DFT results

[optB86b-vdW] CoSe, 2D sheet, 2L, θ = 180°, Se atop Se: work function = 4.5 eV
[rVV10] Mn2SSe2, 2D sheet: work function = 5.4 eV
[SG4] HfBiTe, 2D sheet, bilayer, 180° twist, Te on top of Hf (remark: doubtful): work function = 4.5 eV
[rMS-RPBEl] Ni3GaTe2, 2D sheet: work function = 4.1 eV
[DFT (LDA)] FeCl2, 2D sheet, bilayer, parallel stacking, Cl over Fe: work function = 5.7 eV
[r2SCAN+rVV10] Ni3GeTe2, 2D sheet: work function = 4.4 eV
[DFT-r2SCAN] SnZnS2, 2D sheet, two stacked monolayers, same orientation, sulfur over hollow sites (remark: doubtful): work function = 3.3 eV
[TM] Ti2PSe2, sheet, two layers, parallel, Se over P: work function = 5.3 eV